Computed values

ZrTi2HfO (P4/mmm) | RPA@r2SCAN (remark: doubtful: the cell and its end members may not have kept one structure) | energy of mixing from Hf3ZrO and Ti3ZrO in the Pm-3m structure: 2.019 meV/atom